Calculated properties

| compound | method | calculated E_gap [eV] | measured |
|---|---|---|---|
| rutile F2Zn | HSE06 | 5.9 | band gap 7.0 eV |